At the r²SCAN level, Ni-site Y at the interface of NiSi0.5Ge0.5(10-1) with Si0.5Ge0.5(111) (0.94×10¹⁴ per cm²) (remark: another sort of site lies lower; an idealized interface; this method failed its lab check) shows an energy to transfer the dopant from the NiSi0.5Ge0.5 interior to the interface of -3.09 eV and a change in n-type Schottky barrier height (doped − undoped) of -0.05 eV.
At the r²SCAN+rVV10 with HSE06 band edges level, ZrSiO4(100) (I41/amd) deposited on MnTe(10-10) (P63/mmc) shows a valence band discontinuity ΔE_v (positive if higher in the film) of -4.31 eV and a conduction band discontinuity ΔE_c (positive if higher in the film) of 1.11 eV.
According to r²SCAN with HSE06 band edges, a ScPd/Ge(111) Schottky junction (remark: this method failed its lab check) has an electron injection barrier of 0.31 eV and a hole injection barrier of 0.35 eV.
According to r²SCAN with HSE06 band edges, a Cu3Ga electrode on a-HfO2 (remark: a learned potential made the glass; doubtful) has a hole injection barrier of 3.855 eV.
According to r²SCAN with HSE06 band edges, a W5Si3/Si(111) Schottky junction, with Pt segregation (remark: this method failed its lab check) has an electron injection barrier of 0.70 eV and a hole injection barrier of 0.42 eV.
According to r²SCAN, Ge covered by a-Be0.5Si0.5O1.09N0.27 (remark: a learned potential made the glass; this method failed its lab check) has a density of the dielectric of 2.366 g/cm3 and an insulator ε_∞ of 2.595.
According to r²SCAN+rVV10, P21 HfZrO4(102) on Fm-3m Au(111) (remark: this method missed its lab check) has an out-of-plane high-frequency dielectric constant of the film of 4.87.
According to r²SCAN+rVV10 with HSE06 band edges, Sr3SiO(100) (Pnma) deposited on Ba3MgNb2O9(11-20) (P-3m1) has a valence band discontinuity ΔE_v (positive if higher in the film) of 4.18 eV and a conduction band discontinuity ΔE_c (positive if higher in the film) of 0.61 eV.
According to r²SCAN with HSE06 band edges, Hf2Cu on F-terminated diamond(001) (remark: this method failed its lab check) has an electron injection barrier of 0.68 eV and a hole injection barrier of 4.62 eV.
According to r²SCAN, a TaAl3/Ga2AsSb(110) Schottky junction has an interfacial energy of 1.30 J m⁻².
According to HSE06 with r²SCAN's spin-orbit shift, the 2D heterostructure GeI2/GaS has a computed band gap of the bottom layer of 3.297 eV and a computed band gap of the top layer of 2.665 eV.
At the HSE06 + SOC level, ZnSe0.0625Te0.9375/In0.75Ga0.25As on In0.75Ga0.25As(110) shows a valence band discontinuity ΔE_v (positive if higher in the first layer) of -0.064 eV, a computed band gap of the first layer of 1.948 eV and a computed band gap of the second layer of 0.421 eV.
At the r²SCAN+rVV10 level, MoP(10-10) (P-6m2) grown on TeO2(110) (P41212) (remark: this method failed a lab check: work of separation) shows a work of separation per unit area of 0.69 J m⁻².
At the r²SCAN+rVV10 with HSE06 band edges level, Fd-3m MgSc2S4(110) on Pca21 ZrO2(110) shows a valence band discontinuity ΔE_v (positive if higher in the film) of 2.33 eV and a conduction band discontinuity ΔE_c (positive if higher in the film) of -0.56 eV.
At the r²SCAN with HSE06 band edges level, CuAl on ZnSe(001) (remark: this method failed its lab check) shows an electron injection barrier of 0.94 eV and a hole injection barrier of 1.35 eV.
According to HSE06 + SOC, Hg0.125Mg0.875Te/CdTe on CdTe(001) has a conduction band discontinuity ΔE_c (positive if higher in the second layer) of -0.728 eV, a valence band discontinuity ΔE_v (positive if higher in the first layer) of -0.462 eV, a computed band gap of the first layer of 2.456 eV and a computed band gap of the second layer of 1.266 eV.
At the r²SCAN level, a Ti2Pd/4H-SiC(000-1) Schottky junction shows an interfacial energy of 1.25 J m⁻².
At the r²SCAN level, single-layer MoS2 covered by a-Si0.7Al0.3O1.59N0.18 (remark: a learned potential made the glass; this method failed its lab check) shows a density of the dielectric of 2.367 g/cm3 and an insulator ε_∞ of 2.336.
According to r²SCAN+rVV10, ZrSi2(021) (Cmcm) grown on NbN(100) (Fm-3m) has a work of separation per unit area of 1.78 J m⁻², a shortest nearest-neighbor distance across the interface of 1.91 Å and a contact potential difference Φ(film) − Φ(substrate) of 1.82 eV.
According to r²SCAN with HSE06 band edges, a crystalline Zr electrode on a-HfO2, with 4.5 O/nm² at the interface (remark: a learned potential made the glass; doubtful) has a hole injection barrier of 4.349 eV.
At the r²SCAN+rVV10 level, NbN(100) (Fm-3m) grown on Cu2ZnSiTe4(001) (I-42m) (remark: this method failed a lab check: work of separation) shows a work of separation per unit area of 0.88 J m⁻².
At the r²SCAN level, an YRh2/ZnO(10-10) Schottky junction shows an interfacial energy of -1.79 J m⁻².
According to r²SCAN with HSE06's opening, a-SiO2/largely crystalline HfO2 with a mixed MgO_x–LaO_x layer (75% Mg, 25% La) (remark: a learned potential made the glass) has a computed electronic band gap of the slab model of 4.878 eV.
At the r²SCAN+rVV10 level, HoTe(100) (Fm-3m) grown on V2O5(001) (P21/m) shows a shortest nearest-neighbor distance across the interface of 2.10 Å and an interface dipole Δ of -3.89 eV.
According to r²SCAN+rVV10, Nb2Se3(10-1) (P21/m) grown on HfTe3(001) (P21/m) has a work of separation per unit area of 0.34 J m⁻², a shortest nearest-neighbor distance across the interface of 3.52 Å and a contact potential difference Φ(film) − Φ(substrate) of -0.18 eV.
According to r²SCAN+rVV10, Mo2B(001) (I4/mcm) grown on Pd(100) (Fm-3m) has a work of separation per unit area of 5.52 J m⁻², a shortest nearest-neighbor distance across the interface of 2.60 Å and a contact potential difference Φ(film) − Φ(substrate) of -0.20 eV.
At the HSE06 + SOC level, the junction between Al0.3125Ga0.6875P0.6875Sb0.3125 and Hg0.4375Zn0.5625S0.4375Se0.5625, strained to GaAs0.6875Sb0.3125 (110) (remark: this method failed a lab check: barrier for electrons) shows a conduction band discontinuity ΔE_c (positive if higher in the second layer) of -0.941 eV.
According to r²SCAN+rVV10, I41/amd Mo2N(001) on Fd-3m C(111) has a shortest nearest-neighbor distance across the interface of 1.50 Å.
At the HSE06 + SOC level, the junction between Zn0.8125Cd0.1875S0.625Se0.375 and In0.4375Al0.5625As0.375P0.625, strained to Ge (110) shows a valence band discontinuity ΔE_v (positive if higher in the first layer) of -0.766 eV, a computed band gap of the first layer of 2.413 eV and a computed band gap of the second layer of 1.868 eV.
According to r²SCAN+rVV10, ZrTe3(001) (P21/m) grown on FeS2(100) (Pa-3) (remark: this method failed a lab check: work of separation) has a work of separation per unit area of 0.49 J m⁻².
At the r²SCAN with HSE06 band edges level, an YPt2/GaP(110) Schottky junction (remark: this method failed its lab check) shows an electron injection barrier of 1.22 eV and a hole injection barrier of 1.02 eV.
According to r²SCAN with hybrid band edges, 4H-SiC covered by a-Nb0.8Sn0.2O1.75N0.44 (remark: a learned potential made the glass; this method failed a lab check: barrier for electrons) has a ΔE_c (barrier for electrons) of -0.712 eV.